Simulation summary

La2Ir3Ga [R-3m], neutral La-on-Ga antisite, 24-atom cell, from the pure elements by HSE06 hybrid DFT (remark: doubtful: it includes the strain energy of another functional's geometry) -> energy of formation 2.46 eV
InGa2P2Sb [Cm], neutral P-on-In antisite, 36-atom cell, from the pure elements by HSE06 hybrid DFT (remark: doubtful: it includes the strain energy of another functional's geometry) -> energy of formation 2.75 eV